First-principles data

Sr4CaCdN2Bi2 (P4/mmm), 1 + 1 superlattice | DFT (r2SCAN) | ρ 6.008 g cm⁻³ | avg. NN distance rNN 2.686 Å | lattice parameter a 5.304 Å | lattice constant c 9.323 Å | mean bond length at the Ca site for 2-fold coordination 2.401 Å | mean bond length at the Cd site for 2-fold coordination 2.261 Å
monoclinic SnCdCuAgSe2S2 (C2), superlattice with a 1 + 1 repeat | DFT (r2SCAN) | ρ 5.305 g cm⁻³ | avg. NN distance rNN 2.419 Å | lattice parameter a 7.985 Å | unit-cell edge length b 11.96 Å | lattice constant c 5.705 Å | conventional unit cell angle β 134.1 deg
rhombohedral IrCoVSi3 (R3m), superlattice with a 1 + 1 repeat | DFT (r2SCAN) | ρ 7.534 g cm⁻³ | avg. NN distance rNN 2.354 Å | lattice parameter a 3.906 Å | lattice constant c 19.33 Å | mean bond length at the Co site for 8-fold coordination 2.360 Å | mean bond length at the Ir site for 8-fold coordination 2.443 Å
trigonal Zr3Hf3CN (P312), superlattice with a 2 + 2 repeat | DFT (r2SCAN) | ρ 9.530 g cm⁻³ | avg. NN distance rNN 2.256 Å | lattice parameter a 5.649 Å | lattice constant c 10.53 Å | mean bond length at the Hf site for 2-fold coordination 2.245 Å | mean bond length at the Zr site for 2-fold coordination 2.287 Å
TaTiSi4 (F222), 1 + 1 superlattice | DFT (r2SCAN) | ρ 6.647 g cm⁻³ | avg. NN distance rNN 2.532 Å | lattice parameter a 4.789 Å | unit-cell edge length b 8.303 Å | lattice constant c 8.572 Å | mean bond length at the Ti site for 10-fold coordination 2.686 Å
trigonal MoCrNbTaC2 (P3m1), superlattice with a 1 + 1 repeat | DFT (r2SCAN) | ρ 9.825 g cm⁻³ | avg. NN distance rNN 2.098 Å | lattice parameter a 3.059 Å | lattice constant c 9.296 Å | mean bond length at the Mo site for 3-fold coordination 2.110 Å | mean bond length at the Cr site for 3-fold coordination 2.013 Å
monoclinic BiIn2Ni2Co2Sb (Pm), superlattice with a 2 + 2 repeat | DFT (r2SCAN) | ρ 9.486 g cm⁻³ | avg. NN distance rNN 2.553 Å | lattice parameter a 5.174 Å | unit-cell edge length b 3.921 Å | lattice constant c 13.73 Å | conventional unit cell angle β 90.01 deg
YScAu2Cd2 (P4mm), 2 + 2 superlattice | DFT (r2SCAN) | ρ 9.914 g cm⁻³ | avg. NN distance rNN 2.979 Å | lattice parameter a 3.590 Å | lattice constant c 19.56 Å | mean bond length at the Sc site for 10-fold coordination 2.986 Å | mean bond length at the Y site for 10-fold coordination 3.183 Å
ScAg4Sn (F-43m) | DFT (r2SCAN) | ρ 8.402 g cm⁻³ | avg. NN distance rNN 2.901 Å | lattice parameter a 7.778 Å | mean bond length at the Ag site for 6-fold coordination 2.750 Å
orthorhombic Au3Pd3Mg2 (Pmm2), superlattice with a 1 + 1 repeat | DFT (r2SCAN) | ρ 12.23 g cm⁻³ | avg. NN distance rNN 2.817 Å | lattice parameter a 4.606 Å | unit-cell edge length b 5.705 Å | lattice constant c 4.952 Å | mean bond length at the Pd site for 12-fold coordination 2.842 Å
monoclinic Sr2BaTeSe2 (Cc) | hybrid DFT (HSE06) | ρ 4.723 g cm⁻³ | avg. NN distance rNN 3.172 Å | lattice parameter a 8.024 Å | unit-cell edge length b 13.90 Å | lattice constant c 8.000 Å | conventional unit cell angle β 109.5 deg
Y2CdAg (Fm-3m) | DFT (r2SCAN) | ρ 6.606 g cm⁻³ | avg. NN distance rNN 3.191 Å | lattice parameter a 7.370 Å | mean bond length at the Cd site for 8-fold coordination 3.191 Å
tetragonal GaAlZnV (I-4m2), superlattice with a 3 + 3 repeat | DFT (r2SCAN) | ρ 6.236 g cm⁻³ | avg. NN distance rNN 2.586 Å | lattice parameter a 3.658 Å | lattice constant c 25.44 Å | mean bond length at the Ga site for 12-fold coordination 2.737 Å | mean bond length at the Al site for 12-fold coordination 2.720 Å
orthorhombic Pd4Mn2SiGe (Amm2), superlattice with a 1 + 1 repeat | DFT-PBEsol | ρ 9.134 g cm⁻³ | avg. NN distance rNN 2.498 Å | lattice parameter a 7.178 Å | unit-cell edge length b 3.180 Å | lattice constant c 10.13 Å | mean bond length at the Ge site for 11-fold coordination 2.694 Å
tetragonal Ir2Ru4Zr3Hf3 (P4/mmm), superlattice with a 1 + 1 repeat | DFT (r2SCAN) | ρ 12.82 g cm⁻³ | avg. NN distance rNN 2.815 Å | lattice parameter a 4.638 Å | lattice constant c 9.622 Å | mean bond length at the Hf site for 8-fold coordination 2.820 Å | mean bond length at the Zr site for 8-fold coordination 2.820 Å
ZrTaC2 (R-3m), 1 + 1 superlattice | DFT (r2SCAN) | ρ 10.26 g cm⁻³ | avg. NN distance rNN 2.267 Å | lattice parameter a 3.231 Å | lattice constant c 15.91 Å | mean bond length at the Ta site for 6-fold coordination 2.245 Å | mean bond length at the Zr site for 6-fold coordination 2.334 Å
hexagonal LuY (P-6m2), superlattice with a 1 + 1 repeat | DFT (r2SCAN) | ρ 6.985 g cm⁻³ | avg. NN distance rNN 3.483 Å | lattice parameter a 3.600 Å | lattice constant c 5.590 Å | mean bond length at the Lu site for 12-fold coordination 3.541 Å | mean bond length at the Y site for 12-fold coordination 3.541 Å
monoclinic ordered Si0.5Ge0.5O2 (P21), superlattice with a 4 + 4 repeat | hybrid DFT (HSE06) | ρ 2.961 g cm⁻³ | avg. NN distance rNN 1.662 Å | lattice parameter a 5.094 Å | unit-cell edge length b 5.082 Å | lattice constant c 14.27 Å | conventional unit cell angle β 90.02 deg
tetragonal PdNb5 (P4/mmm) | DFT (r2SCAN) | ρ 9.009 g cm⁻³ | avg. NN distance rNN 2.820 Å | lattice parameter a 3.311 Å | lattice constant c 9.598 Å | mean bond length at the Nb site for 8-fold coordination 2.835 Å
TaNbCo6 (P4/mmm), 2 + 2 superlattice | DFT (r2SCAN) | ρ 11.15 g cm⁻³ | avg. NN distance rNN 2.546 Å | lattice parameter a 3.602 Å | lattice constant c 14.41 Å | mean bond length at the Ta site for 12-fold coordination 2.547 Å | mean bond length at the Nb site for 12-fold coordination 2.546 Å
Ba2ZrTiO6 (P4mm), 1 + 1 superlattice | hybrid DFT (HSE06) | ρ 6.116 g cm⁻³ | avg. NN distance rNN 2.135 Å | lattice parameter a 5.746 Å | lattice constant c 4.192 Å | mean bond length at the Ti site for 6-fold coordination 2.016 Å | mean bond length at the Zr site for 6-fold coordination 2.097 Å
tetragonal Lu2BaO2 (I4/mmm) | DFT (r2SCAN) | ρ 6.313 g cm⁻³ | avg. NN distance rNN 2.545 Å | lattice parameter a 3.919 Å | lattice constant c 17.78 Å | mean bond length at the Lu site for 4-fold coordination 2.202 Å
In4SeS (R3m), 1 + 1 superlattice | DFT (r2SCAN) | ρ 5.979 g cm⁻³ | avg. NN distance rNN 2.874 Å | lattice parameter a 4.022 Å | lattice constant c 33.92 Å | mean bond length at the S site for 6-fold coordination 2.863 Å | mean bond length at the Se site for 6-fold coordination 2.934 Å
tetragonal PbAgNi2 (I4/mmm) | DFT (r2SCAN) | ρ 11.83 g cm⁻³ | avg. NN distance rNN 2.701 Å | lattice parameter a 4.419 Å | lattice constant c 6.215 Å | mean bond length at the Ag site for 12-fold coordination 2.840 Å
B2 IrAl (Pm-3m) | DFT-PBEsol | ρ 13.62 g cm⁻³ | avg. NN distance rNN 2.589 Å | lattice parameter a 2.989 Å | mean bond length at the Ir site for 8-fold coordination 2.589 Å [experiment: density 13.709 g/cm³ (X-ray), a = 2.983 Å (CsCl type)]
monoclinic Bi2Zn2CaBaH2 (Pm), superlattice with a 1 + 1 repeat | hybrid DFT (HSE06) | ρ 6.599 g cm⁻³ | avg. NN distance rNN 2.184 Å | lattice parameter a 5.128 Å | unit-cell edge length b 4.555 Å | lattice constant c 7.843 Å | conventional unit cell angle β 90.61 deg
rhombohedral WPtSe4 (R-3m), superlattice with a 2 + 2 repeat | r2SCAN+rVV10 | ρ 8.692 g cm⁻³ | avg. NN distance rNN 2.529 Å | lattice parameter a 3.537 Å | lattice constant c 73.52 Å | mean bond length at the Pt site for 6-fold coordination 2.484 Å | mean bond length at the W site for 6-fold coordination 2.575 Å
monoclinic HgZnBa2O4 (P2/m), superlattice with a 1 + 1 repeat | DFT (r2SCAN) | ρ 5.421 g cm⁻³ | avg. NN distance rNN 2.064 Å | lattice parameter a 6.726 Å | unit-cell edge length b 4.120 Å | lattice constant c 7.139 Å | conventional unit cell angle β 110.6 deg
hexagonal Ni4Ru3Co3Y2 (P6/mmm), superlattice with a 1 + 1 repeat | DFT-PBEsol | ρ 8.747 g cm⁻³ | avg. NN distance rNN 2.489 Å | lattice parameter a 4.941 Å | lattice constant c 8.013 Å | mean bond length at the Ru site for 8-fold coordination 2.499 Å | mean bond length at the Co site for 8-fold coordination 2.432 Å
FrCsPtH2 (I4mm), 1 + 1 superlattice | hybrid DFT (HSE06) | ρ 6.628 g cm⁻³ | avg. NN distance rNN 2.283 Å | lattice parameter a 4.524 Å | lattice constant c 13.54 Å | mean bond length at the Fr site for 5-fold coordination 3.213 Å | mean bond length at the Cs site for 5-fold coordination 3.218 Å
rock-salt InN (Fm-3m) | DFT (r2SCAN) | ρ 8.482 g cm⁻³ | avg. NN distance rNN 2.328 Å | lattice parameter a 4.655 Å | mean bond length at the In site for 6-fold coordination 2.328 Å [experiment: InN (wurtzite, P63mc): density 6810 kg/m³ (300 K)]
monoclinic Cu2RhCoTi2 (C2/m), superlattice with a 2 + 2 repeat | DFT (r2SCAN) | ρ 8.140 g cm⁻³ | avg. NN distance rNN 2.500 Å | lattice parameter a 12.68 Å | unit-cell edge length b 3.128 Å | lattice constant c 7.913 Å | conventional unit cell angle β 90.04 deg